glassy InGaZnO4, Ga atom (bonded to 4 O; 3.52 Å from the defect) at an O vacancy (charge 0; the missing O was bonded to 1 Ga and 2 Zn; nearest metals Zn at 1.8 Å, Zn at 2.4 Å, Ga at 3.5 Å, Zn at 3.6 Å and Zn at 3.6 Å) by LAK on r2SCAN geometries (remark: such values missed their lab check; a learned potential made the glass; it may ionize in a larger cell; includes a lasting rearrangement of the glass) => quadrupole coupling C_Q of ⁷¹Ga 8.2 MHz
Si dangling bond (backed by two Si and one O) with added F near the interface of HfO2/nitrided SiO2 on Si(001), at a depth of 0.4 Å in Si, measured from interface 4 between its lower (001) face and SiO2 by HSE06 (remark: one site in one model; the site was built around H, so may be tight; a lower structure may be missing; not checked against measurements) => binding energy (positive if bound) relative to interstitial F 6.5 Å into the Si (Fermi level at the VBM of Si) 2.66 eV, binding energy (positive if bound) relative to interstitial F 6.5 Å into the Si (Fermi level at mid-gap of Si) 3.47 eV, binding energy (positive if bound) relative to interstitial F 6.5 Å into the Si (Fermi level at the CBM of Si) 3.47 eV